First-principles data

orthorhombic VAu2 (Cmcm, orthorhombic) | vdW-DF2 (remark: in its own antiferromagnetic order) | magnetic moment: 0.0 Bohr magnetons per atom